Calculated properties

| compound | system | method | force on SiF at 101.8 fs (positive back toward the surface) [eV/Å] | force on SiF at 128.8 fs (positive back toward the surface) [eV/Å] |
|---|---|---|---|---|
| Si(100)-(2×1) surface with one OH and one H per dimer (all OH on one side of the dimer row) after substitution of F for OH at 0.8 sites/nm² | recoil ejection of SiF from the surface, kick along the outward normal to the group SiF as a whole, which has 3 Si-Si bonds to the surface and whose Si lies 2.11 Å below the highest atom, 1.18 nm² cell at 0 K, one trajectory after a recoil of 8.701 eV | r²SCAN molecular dynamics | 0.91 | 0.49 |